With revPBE, we obtain for rock-salt InP (Fm-3m) a D(E) averaged from about 0.2 eV below to about 0.2 eV above E$_{F}$ of 0.551 states/eV per atom and an average electron speed at the Fermi level of 6.945 10⁵ m/s.
Calculations on rhombohedral Mg$_{3}$Al$_{2}$O$_{6}$ (R3m) (-1.6% (0001) biaxial strain) with DFT (PBEsol) (remark: doubtful) yield a hole effective mass (harmonic mean over directions) of 4.213 m₀.
Calculations on layered LiTiO$_{2}$ (R$\bar{3}$m) (under uniaxial strain of -0.8% in the [1$\bar{1}$00] direction) with DFT (PBEsol) yield an average strain perpendicular to the loading direction of 0.172 %.
Calculations on BaLiAgGeSe4 (I-4) (+2% uniaxial strain along [001]) with DFT (PBEsol) yield an average strain perpendicular to the loading direction of -0.503 %.
With PBE+D3, we obtain for tetragonal ordered Mg$_{0.5}$Zn$_{0.25}$Cd$_{0.25}$O (P$\bar{4}$m2) (under uniaxial strain of -1% in the [110] direction) a conduction-band effective mass of 0.25 m₀.
With optB88-vdW, we obtain for orthorhombic InAgO (Pma2) (+1.6% axial strain along [010] at fixed cross-section) a D(E) averaged from about 0.4 eV below to about 0.4 eV above E$_{F}$ of 0.147 states/eV per atom.
With PET-OMat-S (machine-learned potential), we obtain for trigonal PbSi$_{5}$C$_{6}$ (P3m1) a G$_{H}$ of 134.4 GPa, an aggregate Young's modulus Y (VRH) of 320.2 GPa, a single-crystal elastic constant C11 of 368.5 GPa, a single-crystal elastic constant C12 of 77.45 GPa, a single-crystal elastic constant C13 of 57.72 GPa and a single-crystal elastic constant C33 of 433.5 GPa.
Calculations on orthorhombic HfSn$_{3}$O$_{8}$ (Cmmm) (-0.5% (001) biaxial strain) with DFT (PBE) (remark: without LO-TO splitting) yield a highest Γ-point phonon frequency of 738 cm⁻¹.